Crystal & Symmetry & System & Theory & Density of states within about 0.2 eV of the Fermi level [states/eV per atom] \\
\hline
BaSrRhGe & R3m & (11-20) surface, 6.5 Å film & r2SCAN & 0.775 \\
Sc2N & R-3m & (11-20) surface, 4.8 Å film & r2SCAN & 1.243 \\